DFT results

[scalar-relativistic ωB97M-V] neutral F atom interacting with a neutral Kr atom in vacuum, ΔE = E_pair − ΣE_atom, lowest electronic state identified (remark: not checked against measurements): pair interaction energy at an interatomic distance of 1 Å = 49.26 eV, pair interaction energy at an interatomic distance of 1.1 Å = 30.30 eV, pair interaction energy at an interatomic distance of 1.2 Å = 19.12 eV, pair interaction energy at an interatomic distance of 1.3 Å = 12.33 eV, pair interaction energy at an interatomic distance of 1.4 Å = 8.031 eV, pair interaction energy at an interatomic distance of 1.5 Å = 5.205 eV
[scalar-relativistic PBE0] neutral Ga atom interacting with a neutral Ir atom in vacuum, ΔE = E_pair − ΣE_atom, lowest electronic state identified (remark: not checked against measurements; lacks spin-orbit coupling, which matters here): pair interaction energy at an interatomic distance of 1.6 Å = 8.364 eV, pair interaction energy at an interatomic distance of 1.8 Å = 0.655 eV, pair interaction energy at an interatomic distance of 2 Å = -2.193 eV, pair interaction energy at an interatomic distance of 2.2 Å = -2.986 eV
[scalar-relativistic ωB97M-V] neutral V atom interacting with a neutral Sb atom in vacuum, ΔE = E_pair − ΣE_atom, lowest electronic state identified (remark: not checked against measurements): pair interaction energy at an interatomic distance of 0.25 Å = 11839.8 eV, pair interaction energy at an interatomic distance of 0.3 Å = 7616.2 eV, pair interaction energy at an interatomic distance of 0.35 Å = 5135.3 eV, pair interaction energy at an interatomic distance of 0.4 Å = 3599.2 eV, pair interaction energy at an interatomic distance of 0.45 Å = 2611.1 eV, pair interaction energy at an interatomic distance of 0.5 Å = 1935.3 eV
[scalar-relativistic LDA] neutral Na atom interacting with a neutral Se atom in vacuum, ΔE = E_pair − ΣE_atom, lowest electronic state identified (remark: not checked against measurements): pair interaction energy at an interatomic distance of 0.5 Å = 757.3 eV, pair interaction energy at an interatomic distance of 0.6 Å = 443.3 eV, pair interaction energy at an interatomic distance of 0.7 Å = 261.0 eV, pair interaction energy at an interatomic distance of 0.8 Å = 153.9 eV, pair interaction energy at an interatomic distance of 0.9 Å = 93.24 eV, pair interaction energy at an interatomic distance of 1 Å = 58.47 eV
[scalar-relativistic ωB97M-V] neutral Xe atom interacting with a neutral Os atom in vacuum, ΔE = E_pair − ΣE_atom, lowest electronic state identified (remark: not checked against measurements; lacks spin-orbit coupling, which matters here): pair interaction energy at an interatomic distance of 3.25 Å = 0.114 eV
[scalar-relativistic Hartree-Fock] an isolated pair of neutral Na and Rh atoms, lowest electronic state found, relative to the separate atoms (remark: not checked against measurements): pair interaction energy at an interatomic distance of 1.1 Å = 54.74 eV, pair interaction energy at an interatomic distance of 1.2 Å = 35.40 eV, pair interaction energy at an interatomic distance of 1.3 Å = 23.31 eV, pair interaction energy at an interatomic distance of 1.4 Å = 15.88 eV, pair interaction energy at an interatomic distance of 1.5 Å = 10.88 eV, pair interaction energy at an interatomic distance of 1.6 Å = 7.392 eV
[scalar-relativistic CCSD(T)] neutral Se atom interacting with a neutral Xe atom in vacuum, ΔE = E_pair − ΣE_atom, lowest electronic state identified (remark: not checked against measurements): pair interaction energy at an interatomic distance of 2.4 Å = 1.025 eV, pair interaction energy at an interatomic distance of 2.6 Å = 0.800 eV, pair interaction energy at an interatomic distance of 2.8 Å = 0.614 eV, pair interaction energy at an interatomic distance of 3 Å = 0.302 eV, pair interaction energy at an interatomic distance of 3.25 Å = 0.110 eV, pair interaction energy at an interatomic distance of 3.5 Å = 0.026 eV
[scalar-relativistic Hartree-Fock] an isolated pair of neutral Ca and Rb atoms, lowest electronic state found, relative to the separate atoms (remark: not checked against measurements): pair interaction energy at an interatomic distance of 1.2 Å = 75.73 eV, pair interaction energy at an interatomic distance of 1.3 Å = 54.87 eV, pair interaction energy at an interatomic distance of 1.4 Å = 40.19 eV, pair interaction energy at an interatomic distance of 1.5 Å = 29.81 eV, pair interaction energy at an interatomic distance of 1.6 Å = 22.27 eV, pair interaction energy at an interatomic distance of 1.8 Å = 12.85 eV
[scalar-relativistic ωB97M-V] neutral Be atom interacting with a neutral Ir atom in vacuum, ΔE = E_pair − ΣE_atom, lowest electronic state identified (remark: not checked against measurements): pair interaction energy at an interatomic distance of 0.45 Å = 671.1 eV, pair interaction energy at an interatomic distance of 0.5 Å = 489.0 eV, pair interaction energy at an interatomic distance of 0.6 Å = 274.0 eV
[scalar-relativistic r2SCAN] neutral Si atom interacting with a neutral Kr atom in vacuum, ΔE = E_pair − ΣE_atom, lowest electronic state identified (remark: not checked against measurements): pair interaction energy at an interatomic distance of 1.8 Å = 4.679 eV, pair interaction energy at an interatomic distance of 2 Å = 2.054 eV, pair interaction energy at an interatomic distance of 2.2 Å = 0.844 eV, pair interaction energy at an interatomic distance of 2.4 Å = 0.291 eV, pair interaction energy at an interatomic distance of 2.6 Å = 0.048 eV, pair interaction energy at an interatomic distance of 2.8 Å = -0.050 eV
[scalar-relativistic CCSD(T)] neutral He atom interacting with a neutral Be atom in vacuum, ΔE = E_pair − ΣE_atom, lowest electronic state identified (remark: not checked against measurements): pair interaction energy at an interatomic distance of 0.6 Å = 24.88 eV, pair interaction energy at an interatomic distance of 0.7 Å = 15.09 eV, pair interaction energy at an interatomic distance of 0.8 Å = 9.495 eV, pair interaction energy at an interatomic distance of 0.9 Å = 6.272 eV, pair interaction energy at an interatomic distance of 1 Å = 4.391 eV, pair interaction energy at an interatomic distance of 1.1 Å = 3.267 eV
[scalar-relativistic LDA] neutral Ag atom interacting with a neutral Bi atom in vacuum, ΔE = E_pair − ΣE_atom, lowest electronic state identified (remark: not checked against measurements; lacks spin-orbit coupling, which matters here): pair interaction energy at an interatomic distance of 1.2 Å = 138.5 eV, pair interaction energy at an interatomic distance of 1.3 Å = 89.24 eV, pair interaction energy at an interatomic distance of 1.4 Å = 57.04 eV, pair interaction energy at an interatomic distance of 1.5 Å = 35.97 eV, pair interaction energy at an interatomic distance of 1.6 Å = 22.29 eV, pair interaction energy at an interatomic distance of 1.8 Å = 7.576 eV
[scalar-relativistic PBE0] neutral Zn atom interacting with a neutral Ir atom in vacuum, ΔE = E_pair − ΣE_atom, lowest electronic state identified (remark: not checked against measurements): pair interaction energy at an interatomic distance of 0.8 Å = 454.3 eV, pair interaction energy at an interatomic distance of 0.9 Å = 272.8 eV
[scalar-relativistic MP2] neutral Kr atom interacting with a neutral I atom in vacuum, ΔE = E_pair − ΣE_atom, lowest electronic state identified (remark: not checked against measurements): pair interaction energy at an interatomic distance of 2.6 Å = 1.003 eV, pair interaction energy at an interatomic distance of 2.8 Å = 0.471 eV, pair interaction energy at an interatomic distance of 3 Å = 0.204 eV, pair interaction energy at an interatomic distance of 3.25 Å = 0.052 eV, pair interaction energy at an interatomic distance of 3.5 Å = -0.006 eV
[scalar-relativistic r2SCAN] neutral Tc atom interacting with a neutral Rh atom in vacuum, ΔE = E_pair − ΣE_atom, lowest electronic state identified (remark: not checked against measurements): pair interaction energy at an interatomic distance of 0.7 Å = 931.0 eV, pair interaction energy at an interatomic distance of 0.8 Å = 538.9 eV, pair interaction energy at an interatomic distance of 0.9 Å = 313.6 eV
[scalar-relativistic CCSD(T)] neutral P atom interacting with a neutral Sb atom in vacuum, ΔE = E_pair − ΣE_atom, lowest electronic state identified (remark: not checked against measurements): pair interaction energy at an interatomic distance of 1.3 Å = 37.02 eV, pair interaction energy at an interatomic distance of 1.4 Å = 23.67 eV, pair interaction energy at an interatomic distance of 1.5 Å = 14.21 eV, pair interaction energy at an interatomic distance of 1.6 Å = 7.607 eV, pair interaction energy at an interatomic distance of 1.8 Å = 0.190 eV, pair interaction energy at an interatomic distance of 2 Å = -2.703 eV